Calculated properties

PET-OMAD-S (machine-learned potential) run on intermetallic Y2Pt2Ga [No. 127] finished: E_f = -1.0 eV/atom
DFT-r2SCAN run on Hf3S5Te [No. 157], 2D form, 2L (remark: doubtful) finished: electron affinity = 4.9 eV
DFT-r2SCAN run on InAl2AsSb2(0 1 0) [No. 44], slab thickness = 19.4 Å finished: electron affinity = 4.2 eV
DFT (LDA) run on Cd2HgZnS4 [I-4], neutral S interstitial, 32-atom cell, from the pure elements (remark: doubtful: it includes the strain energy of another functional's geometry) finished: defect formation enthalpy ΔH_f = 1.0 eV
MACE-MPA-0 (machine-learned potential) run on lithium barium phosphide LiBaP [No. 194], (11-20) facet, slab thickness = 11.2 Å finished: surface energy γ = 0.7 J/m2
r2SCAN+SOC run on intermetallic TiNbVIr(1 1 0) [No. 216], slab thickness = 6.5 Å finished: surface energy γ = 2.6 J/m2
PET-OMat-S (machine-learned potential) run on intermetallic Pt10In5Ga [No. 10] finished: Voigt–Reuss–Hill shear modulus = 46.57 GPa, modulus of elasticity (Hill average) = 127.6 GPa, maximum zone-centre vibrational frequency of the computational cell = 193.7 cm^-1, energy of mixing ΔE_mix (reference states: Pt5Ga3 and Pt5In3, both in space group Pbam) = -1.273 meV/atom, isotropic Poisson ratio (VRH) = 0.370, longitudinal sound velocity v_l (polycrystalline) = 3.778 km s⁻¹
DFT (LDA) run on Fe2Ir3Zn [P4/mmm], (110) surface, 5.7 Å film finished: work function φ = 4.9 eV
DFT-r2SCAN run on Ga3Al2N2P3 [No. 119], neutral Ga(Al), 50-atom simulation cell, with respect to the elemental phases finished: defect formation enthalpy ΔH_f = 1.0 eV
r2SCAN+D3(BJ)-ATM run on Nb4InTe4Se4(0 0 1) [No. 216], slab thickness = 11.0 Å finished: work function φ = 5.0 eV
DFT-PBEsol run on intermetallic Fe4NiGa2 [No. 12] finished: unit cell dimension a = 6.910 Å, b-axis lattice constant = 3.985 Å, lattice parameter c = 6.258 Å, density ρ = 8.736 g/cm^3, mean nearest-neighbour distance = 2.417 Å, average distance d_avg from Ga to the 14 nearest atoms = 2.639 Å
DFT (LDA) run on HgZn2SSe2 [No. 8], Sb(Se) (next to 2 Hg and 2 Zn), on 1 of 12 sublattice sites finished: computed occupied-unoccupied gap = 0.000 eV
HSE12s+SOC run on ullmannite-type IrBiSe(0 0 1), slab thickness = 9.4 Å finished: electron affinity = 4.4 eV
DFT-r2SCAN run on zirconium titanium vanadium nitride Zr6TiVN2 [No. 8] finished: average volume per atom = 18 A^3/atom
PET-MAD-S 1.6 (machine-learned potential) run on cobalt gallium carbide Co3GaC [No. 221], Ge(Ga), on 1 of 7 sublattice sites finished: ΔE_sub = 0.8 eV
DFT-HSE06 run on LiAuH2 [R-3m], (11-20) surface, 11.0 Å film (remark: doubtful: the k-points may have missed a band edge, or a crossing of bands) finished: electron affinity = 3.6 eV
DFT-HSE06 run on scandium zirconium niobium carbide ScZr2NbC4 [No. 74] finished: computed band gap = 0.0 eV
DFT-PBEsol run on intermetallic MgScZr(1 0 0) [No. 129], slab thickness = 8.0 Å finished: work function φ = 3.3 eV
DFT-PBEsol run on indium gallium nitride InGaN2 [No. 115], As(N) (next to 4 In), on 1 of 16 sublattice sites finished: computed occupied-unoccupied gap = 0.000 eV
HISS run on yttrium manganese sulfide Y2MnS4 [No. 36], As(S) (site 4 of 4), on 1 of 16 sublattice sites (remark: not the ground state) finished: computed largest energy gap near the Fermi level = 1.067 eV, computed occupied-unoccupied gap = 1.067 eV, M_tot per cell = 19 μB, maximum spin magnetic moment on a single atom = 4.593 μB
HSE12s run on Fe2Co [I4/mmm], (110) surface, 5.9 Å film (remark: doubtful: it includes the strain energy of another functional's geometry) finished: surface energy γ = 2.3 J/m2
DFT-r2SCAN run on Fe4AsPO11 [No. 1] (remark: not the ground state) finished: E_f = -1.7 eV/atom
rVV10 run on TiS2I2 [No. 12] finished: average volume per atom = 29 A^3/atom
HISS run on In3Al2AsSb4(1 0 0) [No. 5], slab thickness = 9.9 Å finished: E_vac − E_VBM = 5.3 eV
LDA+U run on YVO4 [C2/c], Pb substituting for V, 1 in 4 finished: M_tot per cell = 1 μB, maximum spin magnetic moment on a single atom = 0.155 μB
DFT-r2SCAN run on Sc5Si2Te2(1 0 0) [No. 64], slab thickness = 14.2 Å finished: DOS within ~0.2 eV of E_F = 1.005 states/eV per atom
DFT-HSE06 run on intermetallic RuAgCu2(11-20) [No. 156], slab thickness = 5.3 Å finished: magnetization M = 0.2 Bohr magnetons per atom
DFT-r2SCAN run on WPd3Cu2 [P4/mmm], (110) surface, 7.8 Å film finished: surface energy γ = 2.0 J/m2
HSE06+D3(BJ) run on vanadium tin sulfide VSnS4 [No. 31], 2D form, 1-layer-thick film finished: magnetization M = 0.2 Bohr magnetons per atom
N12-SX run on CdZn4Se3Te2(0 1 0) [No. 44], slab thickness = 4.2 Å finished: computed lowest direct bandgap = 2.580 eV
DFT-r2SCAN run on palladium platinum germanide Pd4Pt2Ge3 [No. 38] finished: average volume per atom = 15 A^3/atom
DFT-HSE06 run on Cs2CdGeSO3 [No. 1] finished: mean shortest distance from S to any other atom = 2.251 Å